{"formula": "Ga1 Mo1 Ti6", "sg": "P-6m2", "xc": "r2SCAN", "interband ε2 (0.5 eV)": 69, "interband ε2 (0.75 eV)": 58, "interband ε2 (1 eV)": 55, "interband ε2 (1.25 eV)": 54, "interband ε2 (1.5 eV)": 36, "interband ε2 (2 eV)": 24}
{"formula": "Bi1 Pt2 Sn1", "sg": "Pmmn", "xc": "r2SCAN", "interband ε2 (3 eV)": 10, "interband ε2 (5 eV)": 7.6}
{"formula": "CaRh3", "sg": "C2/m", "xc": "r2SCAN", "interband ε2 (3 eV)": 12, "interband ε2 (5 eV)": 5.7}
{"formula": "Ni1 Se1 Te1", "sg": "Cm", "xc": "r2SCAN+rVV10", "interband ε2 (3 eV)": 9.5, "interband ε2 (5 eV)": 3.7}
{"formula": "Sc4SeS3", "sg": "P63/mmc", "xc": "r2SCAN", "interband ε2 (3 eV)": 2.1, "interband ε2 (5 eV)": 5.9}
{"formula": "C15 CeNi2", "xc": "r2SCAN", "interband ε2 (3 eV)": 23, "interband ε2 (5 eV)": 8.6}
{"formula": "NbV6W5", "sg": "Immm", "xc": "r2SCAN", "interband ε2 (3 eV)": 21, "interband ε2 (5 eV)": 23}
{"formula": "Ag2 Ba3 Si2", "sg": "C2/m", "xc": "r2SCAN", "interband ε2 (3 eV)": 8.1, "interband ε2 (5 eV)": 5.4}
{"formula": "Al3 Ir2 Ni1 Ti3", "sg": "P-62m", "xc": "r2SCAN", "interband ε2 (3 eV)": 17, "interband ε2 (5 eV)": 11}
{"formula": "Ag1 Ga5 Zn4", "sg": "C2/m", "xc": "r2SCAN", "interband ε2 (3 eV)": 11, "interband ε2 (5 eV)": 2.4}
{"formula": "Ag5Sb4", "sg": "I4/mmm", "xc": "r2SCAN", "interband ε2 (0.5 eV)": 57, "interband ε2 (0.75 eV)": 49, "interband ε2 (1 eV)": 50, "interband ε2 (1.25 eV)": 41, "interband ε2 (1.5 eV)": 32, "interband ε2 (2 eV)": 22}
{"formula": "C3 Nb2 Y2", "sg": "C2/m", "xc": "r2SCAN", "interband ε2 (3 eV)": 11, "interband ε2 (5 eV)": 8.0}